Calculated properties

* TiBr$_4$ + Zn(C$_2$H$_5$)$_2$ → Ti(C$_2$H$_5$)Br$_3$ + Zn(C$_2$H$_5$)Br (gas-phase ligand exchange): CCSD(T)//ωB97X-D3(BJ) (remark: not checked against measurements) ΔH of reaction at 298 K -25.0 kJ mol⁻¹
* aq. HO$_2$⁻ oxidation of SiH$_2$(OH)-SiF$_3$ (Si-Si bond, Si cluster model), 3 additional explicit water molecules, 1 M etchant, stepwise oxidation: LC-ωPBE-D3(BJ)/SMD//B3LYP-D4 (remark: this method missed its lab check) free energy of the pre-reaction complex with respect to the isolated reactants at 25 °C -19.5 kJ mol⁻¹, free energy of TS1 with respect to the isolated reactants at 25 °C (Si–O formation with 3 H transfers) -8.5 kJ mol⁻¹, ΔG(INT) vs. separated reactants (bond intact, 25 °C) -58.4 kJ mol⁻¹, Gibbs energy at 25 °C of the 2nd TS (forming bond Si–O, breaking bonds Si–Si and O–O, 3 hydrogen transfers) minus that of the separated reactants -3.2 kJ mol⁻¹, G(product complex) − G(separated reactants) at 25 °C -636.8 kJ mol⁻¹
* diffusion of the Si self-interstitial along the metastable form of the coincidence interface of Si-terminated NiSi2(111) with N-terminated TiN(111), 7:12 heterointerface supercell, azimuthal angle 10.9°, misfit strain of -2.8% and -2.8% accommodated in TiN: r2SCAN (remark: this method missed its lab check; an idealized interface; a path might leave an antisite behind; the clean interface may be only metastable) diffusion barrier along [$\bar{1}$01] 1.41 eV, diffusion barrier along [1$\bar{2}$1] 1.41 eV
* a-In–Ga–Zn–O with cation ratio In:Ga:Zn = 1:1:2, O atom (neighbours Ga at 1.84 Å (which has 3 O), Ga at 1.92 Å (5 O), In at 2.21 Å (6 O); 2.84 Å from the defect) at an O vacancy (charge +1; the missing O was bonded to 1 Ga and 2 Zn; nearest metals Ga at 1.8 Å, Zn at 2.0 Å, Zn at 2.4 Å, Zn at 3.5 Å and Zn at 3.7 Å): r2SCAN (remark: not checked against measurements; a learned potential made the glass; this form is never the stable one in HSE06) isotropic component of the ¹⁷O hyperfine tensor -66.0 MHz, principal ¹⁷O hyperfine coupling constant of smallest magnitude -53.1 MHz, intermediate-magnitude principal value of the ¹⁷O hyperfine tensor -53.7 MHz, largest-magnitude principal value of the ¹⁷O hyperfine tensor -91.3 MHz
* a-In–Ga–Zn–O with cation ratio In:Ga:Zn = 5:1:6, O atom (bonded to 2 In and 2 Zn at 1.97 to 2.25 Å), defect-free quenched configuration #1: r2SCAN with semicore states (remark: such values missed their lab check; a learned potential made the glass) C_Q(¹⁷O) -2.19 MHz
* amorphous InGaZnO$_4$ with a low mass density of 5.24 g cm⁻³, O atom (bonded to 2 Ga and 1 Zn; 3.64 Å from the defect) at interstitial H (charge +1; as a hydroxyl; nearest metals Ga at 2.3 Å, Zn at 2.6 Å, Zn at 2.8 Å, Ga at 3.3 Å and In at 3.5 Å): HSE06 on r2SCAN geometries (remark: such values missed their lab check; a learned potential made the glass) C_Q(¹⁷O) 5.30 MHz
* a parallel bilayer of H-MoTe2 midway between AbA BcB and AbA CaC stacking, under a vertical pressure of 4 GPa, sites lettered from the bottom, anions in capitals: LDA (remark: not checked against measurements) stacking energy (enthalpy) relative to AbA BcB 68.11 meV per unit cell, distance from the top atomic plane of the lower layer to the bottom atomic plane of the upper layer 3.122 Å
* CHF$_3$ adsorbed at the bare (100) face of cubic TaN, distorted, molecularly adsorbed at 0.65 per nm²: r2SCAN+rVV10 (remark: the thin slab distorts; the surface is metastable, as it has a lower form) shortest F(adsorbate)-Ta(surface) bond length 2.47 Å, largest change in carbon-fluorine bond length on adsorption 0.045 Å, largest change in carbon-hydrogen bond length on adsorption -0.003 Å
* Ni(CH3CH(CH3)NC(CH2)NCH(CH3)CH3)(iPr-amd) adsorbed on Si-terminated NiSi2(111), iPr-amd: N,N'-diisopropylacetamidinate: rev-vdW-DF2 shortest adsorbate-to-substrate Ni–Si bond distance 2.21 Å, shortest bond from adsorbate Ni to surface Ni 2.44 Å, shortest adsorbate-to-substrate C–Si bond distance 2.10 Å, shortest adsorbate-to-substrate N–Si bond distance 1.83 Å, longest C–C bond in the adsorbed species 1.53 Å, largest C-N bond length inside the adsorbate 1.51 Å
* diamond cubic Si (Fd-3m), Zn on Si's site next to Zn on Si's site, charge 0, spin 1, about D3d symmetry, nucleus: Si with 4 Si at 2.35 to 2.36 Å, 3.8 Å from the atom with the most spin, mean of 12 alike: r2SCAN on HSE06 geometries (remark: the ground state is unsure; probably depends on the cell's size) site spin magnetisation (Voronoi-cell integration) 0.018 electrons
* hydroxylated monoclinic HfO$_2$ ($\bar{1}$11) facet with 2.3 terminal OH and 2.3 μ-OH groups per nm², surface Hf atom (bonded to 6 O, and to Br of the adsorbate; 1.8 Å below the adsorbate-free surface's top heavy atom; one of 3 alike) beside reacted HfBr4 (split into Br3Hf (on Hf and O) and Br (on Hf)), surface coverage 0.76 nm⁻²: PBEsol ΔSCF on r2SCAN+rVV10 geometries (remark: its lab check passed, but had no case like this; other products may be lower; less sure for a transition metal in a compound) hafnium 4f7/2 core-electron binding energy shift (ΔCEBE) from the same level in the substrate 0.12 eV
* H-terminated Ge(100)-(2×1) (one H per dimer atom), etch step (*Ge)2(*GeH)GeH + NH3(g) → (*Ge)2GeH(NH2) + *GeH2 (NH3 breaking the Ge-Ge dimer bond), A$_{cell}$ = 1.28 nm²: rev-vdW-DF2//r2SCAN+rVV10 (remark: r2SCAN+rVV10 missed its lab check on barriers) ΔE‡ relative to the adsorbed reactants 0.90 eV, barrier height relative to the separated reactants 0.68 eV, ΔE‡_rev 0.32 eV, overall forward barrier (maximum energy rise between any two states in reaction order) 0.90 eV
* Al$_3$Ti (I4/mmm), gold substituting for titanium, Δμ$_i$ ≤ 0 and vacancy E$_f$ ≥ 0 as the only bounds on the rich limits, no limits from other compounds: PBEsol on r2SCAN geometries (remark: not checked against measurements) heat of solution of bulk gold at the Ti-rich limit 1.47 eV, heat of solution of bulk gold at the Al-rich limit -0.14 eV
* bare Cu(111) surface, (cyclopentadienyl)tris(dimethylamido)hafnium adsorbed on a full inhibitor layer of acetic acid (bound by AcOH → C2H3O2* + ½ H2; 6.7 per nm²), less one molecule per cell,, in-plane cell area 1.48 nm²: rev-vdW-DF2//r2SCAN+rVV10 (remark: not checked against measurements) energy of molecular adsorption, with negative values meaning bound -0.49 eV
* a-SiO$_2$ (4.1 OH/nm²), C atom (in C11H24HfN3; bonded to H, 2 C and Hf; one of 5 alike) of reacted HfCp(NMe2)3 (turned into C11H24HfN3 (with H from the slab, on O)), surface coverage 0.69 nm⁻²: r2SCAN ΔSCF on r2SCAN+rVV10 geometries (remark: its lab check passed, but had no case like this; one small patch, and a learned potential made the glass; the surface is metastable, as it has a lower form; other products may be lower) E$_B$(C 1s) (adsorbate-free surface E$_{vac}$ = 0, calibrated to one experimental line) 290.17 eV
* CH2OH adsorbed on Ir(211): rev-vdW-DF2 (remark: this method missed its lab check; some starts fell apart, so it may be short-lived) formation energy referenced to gas-phase CH$_4$, H$_2$O and H$_2$ 0.23 eV